{"compound": "amorphous In-Zn oxide (In:Zn = 5:1)", "system": "Zn atom (bonded to 5 O; 3.54 Å from the defect) at interstitial H (charge -1; as H on metal; nearest metals In at 1.9 Å, In at 1.9 Å, In at 3.2 Å, In at 3.2 Å and In at 3.5 Å)", "method": "DFT-r2SCAN", "remark": "not checked against measurements; a learned potential made the glass; usually not the lowest form at this charge; includes a lasting rearrangement of the glass; without the cell's charged background, about 0.2 eV higher per unit of positive charge; with the core hole its sign may differ", "initial-state zinc 1s core-electron binding energy minus its mean value in the film without defects [eV]": -0.56, "defect-induced initial-state shift in the Zn 1s binding energy of the same atom [eV]": 0.02}
{"compound": "amorphous ternary oxide containing gallium and zinc in a mole ratio of 1 to 5", "system": "Zn atom (bonded to 4 O; 3.97 Å from the defect) (the lower in shift of 2 such) at an O vacancy (charge 0; the missing O was bonded to 1 Ga and 3 Zn; nearest metals Zn at 1.4 Å, Zn at 1.8 Å, Zn at 1.9 Å, Ga at 3.0 Å and Zn at 3.4 Å)", "method": "DFT-r2SCAN", "remark": "not checked against measurements; a learned potential made the glass; includes a lasting rearrangement of the glass; with the core hole its sign may differ", "initial-state zinc 1s core-electron binding energy minus its mean value in the film without defects [eV]": -0.28, "defect-induced initial-state shift in the Zn 1s binding energy of the same atom [eV]": 0.25}
{"compound": "amorphous indium gallium zinc oxide with an atomic ratio of In:Ga:Zn = 1:3:6", "system": "Zn atom (neighbours O at 1.83, 1.89 and 1.99 Å; nearest metal Zn at 2.82 Å; 2.47 Å from the defect) at an O vacancy (charge +2; the missing O was bonded to 1 Ga and 3 Zn; nearest metals Zn at 2.0 Å, Zn at 2.5 Å, Zn at 2.8 Å, Zn at 2.8 Å and Ga at 3.0 Å)", "method": "DFT-r2SCAN", "remark": "not checked against measurements; a learned potential made the glass; includes a lasting rearrangement of the glass; without the cell's charged background, about 0.2 eV higher per unit of positive charge; with the core hole its sign may differ", "initial-state zinc 1s core-electron binding energy minus its mean value in the film without defects [eV]": 1.24, "defect-induced initial-state shift in the Zn 1s binding energy of the same atom [eV]": 0.96}
{"compound": "amorphous ternary oxide containing gallium and zinc in a mole ratio of 1 to 2", "system": "Zn atom (neighbours O at 1.97, 2.02 and 2.03 Å; H at 1.62 Å; nearest metal Zn at 2.72 Å; 1.62 Å from the defect) at an O vacancy with one H 2.8 Å away (charge -1; as H on metal; the missing O was bonded to 3 Ga; the metals nearest to the vacant site are Ga at 1.5 Å, Ga at 1.6 Å, Ga at 2.5 Å, Zn at 3.3 Å and Zn at 3.7 Å)", "method": "DFT-r2SCAN", "remark": "not checked against measurements; a learned potential made the glass; metals trap two of the electrons, and in HSE06 such forms are almost never as stable as charge +1; without the cell's charged background, about 0.2 eV higher per unit of positive charge; with the core hole its sign may differ", "initial-state zinc 1s core-electron binding energy minus its mean value in the film without defects [eV]": -0.01, "defect-induced initial-state shift in the Zn 1s binding energy of the same atom [eV]": -0.94}
{"compound": "amorphous indium gallium zinc oxide with an atomic ratio of In:Ga:Zn = 5:1:6", "system": "Zn atom (bonded to 4 O; 3.94 Å from the defect) at an O vacancy (charge +2; the missing O was bonded to 1 In and 3 Zn; nearest metals Zn at 2.2 Å, In at 2.3 Å, Zn at 2.3 Å, Zn at 2.9 Å and Zn at 3.7 Å)", "method": "DFT-r2SCAN", "remark": "not checked against measurements; a learned potential made the glass; includes a lasting rearrangement of the glass; without the cell's charged background, about 0.2 eV higher per unit of positive charge; with the core hole its sign may differ", "initial-state zinc 1s core-electron binding energy minus its mean value in the film without defects [eV]": 0.32, "defect-induced initial-state shift in the Zn 1s binding energy of the same atom [eV]": 0.24}
{"compound": "amorphous In-Ga-Zn oxide (In:Ga:Zn = 2:1:3)", "system": "Zn atom (neighbours O at 1.95, 1.98 and 2.02 Å; H at 1.75 Å; nearest metal Zn at 3.11 Å; 1.75 Å from the defect) at interstitial H (charge -1; as H on metal; nearest metals Zn at 1.7 Å, In at 1.9 Å, Zn at 2.9 Å, Zn at 3.4 Å and Ga at 3.5 Å)", "method": "DFT-r2SCAN", "remark": "not checked against measurements; a learned potential made the glass; usually not the lowest form at this charge; includes a lasting rearrangement of the glass; without the cell's charged background, about 0.2 eV higher per unit of positive charge; with the core hole its sign may differ", "initial-state zinc 1s core-electron binding energy minus its mean value in the film without defects [eV]": 0.83, "defect-induced initial-state shift in the Zn 1s binding energy of the same atom [eV]": 0.52}
{"compound": "amorphous In-Zn oxide (In:Zn = 1:2)", "system": "Zn atom (bonded to 4 O; 3.57 Å from the defect) at interstitial H (charge -1; as H on metal; nearest metals In at 1.8 Å, Zn at 1.9 Å, Zn at 2.1 Å, In at 2.9 Å and In at 2.9 Å)", "method": "DFT-r2SCAN", "remark": "not checked against measurements; a learned potential made the glass; usually not the lowest form at this charge; without the cell's charged background, about 0.2 eV higher per unit of positive charge; with the core hole its sign may differ", "initial-state zinc 1s core-electron binding energy minus its mean value in the film without defects [eV]": 0.12, "defect-induced initial-state shift in the Zn 1s binding energy of the same atom [eV]": -0.14}
{"compound": "amorphous ternary oxide containing gallium and zinc in a mole ratio of 2 to 1", "system": "Zn atom (bonded to 4 O; 3.45 Å from the defect) at interstitial H (charge +1; as a hydroxyl; nearest metals Ga at 2.3 Å, Zn at 2.5 Å, Zn at 2.5 Å, Ga at 2.9 Å and Ga at 3.1 Å)", "method": "DFT-r2SCAN", "remark": "not checked against measurements; a learned potential made the glass; without the cell's charged background, about 0.2 eV higher per unit of positive charge; with the core hole its sign may differ", "initial-state zinc 1s core-electron binding energy minus its mean value in the film without defects [eV]": -0.35, "defect-induced initial-state shift in the Zn 1s binding energy of the same atom [eV]": 0.07}
{"compound": "amorphous indium gallium zinc oxide with an atomic ratio of In:Ga:Zn = 3:2:1", "system": "Zn atom (bonded to 4 O; 3.69 Å from the defect) at interstitial H (charge -1; as a hydroxyl; nearest metals Ga at 2.3 Å, In at 2.5 Å, Ga at 2.5 Å, In at 2.6 Å and In at 2.9 Å)", "method": "DFT-r2SCAN", "remark": "not checked against measurements; a learned potential made the glass; metals trap two of the electrons, and in HSE06 such forms are almost never as stable as charge +1; includes a lasting rearrangement of the glass; without the cell's charged background, about 0.2 eV higher per unit of positive charge; with the core hole its sign may differ", "initial-state zinc 1s core-electron binding energy minus its mean value in the film without defects [eV]": 0.13, "defect-induced initial-state shift in the Zn 1s binding energy of the same atom [eV]": 0.11}
{"compound": "amorphous ternary oxide containing gallium and zinc in a mole ratio of 1 to 1", "system": "Zn atom (bonded to 3 O; to 4 O without the defect; 3.92 Å from the defect) at an O vacancy (charge +2; the missing O was bonded to 2 Ga and 1 Zn; nearest metals Zn at 2.1 Å, Ga at 2.1 Å, Ga at 2.5 Å, Ga at 3.1 Å and Ga at 3.7 Å)", "method": "DFT-r2SCAN", "remark": "not checked against measurements; a learned potential made the glass; includes a lasting rearrangement of the glass; without the cell's charged background, about 0.2 eV higher per unit of positive charge; with the core hole its sign may differ", "initial-state zinc 1s core-electron binding energy minus its mean value in the film without defects [eV]": -0.21, "defect-induced initial-state shift in the Zn 1s binding energy of the same atom [eV]": -0.10}
{"compound": "amorphous ternary oxide containing indium and zinc in a mole ratio of 1 to 5", "system": "Zn atom (bonded to 4 O; 2.03 Å from the defect) at an O vacancy (charge +2; the missing O was bonded to 2 In and 2 Zn; nearest metals Zn at 2.0 Å, In at 2.4 Å, Zn at 2.6 Å, In at 2.9 Å and Zn at 3.3 Å)", "method": "DFT-r2SCAN", "remark": "not checked against measurements; a learned potential made the glass; without the cell's charged background, about 0.2 eV higher per unit of positive charge; with the core hole its sign may differ", "initial-state zinc 1s core-electron binding energy minus its mean value in the film without defects [eV]": 0.19, "defect-induced initial-state shift in the Zn 1s binding energy of the same atom [eV]": 0.34}
{"compound": "a-InGaZnO4 at a low density of 4.75 g/cm³", "system": "Zn atom (neighbours O at 1.87, 1.95, 2.17 and 2.27 Å; nearest metal Ga at 3.14 Å; 3.82 Å from the defect) at an O vacancy (charge +2; the missing O was bonded to 3 In and 1 Ga; nearest metals In at 2.0 Å, In at 2.2 Å, Ga at 2.4 Å, In at 2.8 Å and Zn at 3.6 Å)", "method": "DFT-r2SCAN", "remark": "not checked against measurements; a learned potential made the glass; includes a lasting rearrangement of the glass; without the cell's charged background, about 0.2 eV higher per unit of positive charge; with the core hole its sign may differ", "initial-state zinc 1s core-electron binding energy minus its mean value in the film without defects [eV]": 0.23, "defect-induced initial-state shift in the Zn 1s binding energy of the same atom [eV]": -0.59}